1. SrZrSO6 [P312], +1.2% shear strain between [11-20] and [0001]: DD-r2SCANH calculated band gap 5.41 eV
2. orthorhombic InGa2N2As [Imm2], -1.5% biaxial strain in the (001) plane: GGA-PBEsol calculated band gap 0.00 eV
3. orthorhombic ordered Hf0.75Zr0.25AuAl [Imm2]: r²SCAN density 11.63 g/cm³, lattice constant a 4.416 Å, lattice constant b 12.86 Å, lattice constant c 7.656 Å, mean distance from Zr to its 14 nearest neighbours 3.054 Å, mean distance from Hf to its 14 nearest neighbours 3.040 Å
4. tetragonal MoNiAu2 [P4mm]: PET-OMat-S (machine-learned potential) elastic constant C44 34.60 GPa, Poisson's ratio (Hill average) 0.390, longitudinal speed of sound in a polycrystal 3.848 km/s, transverse speed of sound in a polycrystal 1.636 km/s, elastic Debye temperature 221.0 K
5. hexagonal HfSe [P6_3/mmc], on the lattice of TiSe: HISS calculated band gap 0.00 eV
6. cubic Ba2IrZnO6 [Fm-3m], at 3 GPa: MACE-MPA-0 (machine-learned potential) (remark: not the ground state) lowest optical phonon at the zone centre (negative if imaginary) 89.48 cm⁻¹
7. trigonal P2Se3 [P-3m1]: optB88-vdW lowest optical phonon at the zone centre (negative if imaginary) -35.96 cm⁻¹
8. MgCd2F6 [P-31m]: HSE06 calculated band gap 5.77 eV
9. Li2BaHfO4 [I-42m], on the lattice of Li2BaTiO4: r²SCAN calculated band gap 4.66 eV
10. tetragonal ordered Sn0.1Ge0.3Si0.6 [I-4m2], -3% uniaxial strain along [110]: GFN1-xTB (tight binding) lowest optical phonon at the zone centre (negative if imaginary) 38.38 cm⁻¹
11. monoclinic Zn2HgBiI3 [Pm]: HSE06 energy of formation -0.43 eV/atom
12. ScPS [P4/nmm], on the lattice of ScAsS: LDA (remark: doubtful) lowest optical phonon at the zone centre (negative if imaginary) -348.4 cm⁻¹
13. Pb2SnSe2Te [P-3m1], +1.5% biaxial strain in the (10-10) plane: r²SCAN energy relative to the unstrained cell 3.375 meV/atom, mean in-plane stress, positive in tension 1.167 GPa
14. rhombohedral In2Ga3P3Bi2 [R3m], on the lattice of In2Ga3As3Bi2: r²SCAN (remark: without LO-TO splitting) top optical phonon 329 cm-1
15. monoclinic ordered Hg0.5Zn0.5Se0.75Te0.25 [Pm], on the lattice of Cd2Zn2Se3Te: HSE06 calculated smallest direct gap 0.779 eV
16. hexagonal TiHf2B6 [P6/mmm], on the lattice of ScHf2B6: LDA density of states within about 0.2 eV of the Fermi level 0.122 states/eV per atom
17. tetragonal CuZn3 [I4/mmm]: HSE03+SOC density of states within about 0.2 eV of the Fermi level 0.250 states/eV per atom, mean Fermi velocity 11.45 10⁵ m/s
18. orthorhombic HfMoTi2N4 [Pmm2]: GGA-PBEsol bulk modulus 305 GPa
19. trigonal Cd2HgZn3S6 [P3m1]: Stillinger-Weber (force field) bulk modulus 82 GPa
20. rhombohedral Hg7Se4Te3 [R3m]: r²SCAN volume 25.6 Å³/atom
21. Sr3PbTe4 [Pmmm]: rev-vdW-DF2 volume 36.4 Å³/atom
22. Al3PO7 [R3m]: TASK calculated band gap 8.13 eV
23. Pd [Fm-3m]: r²SCAN electron-phonon coupling constant λ 0.383, electrons' mean free path at 300 K 7.750 nm
24. Y2Al [I4/mcm]: optB86b-vdW density of states within about 0.2 eV of the Fermi level 1.585 states/eV per atom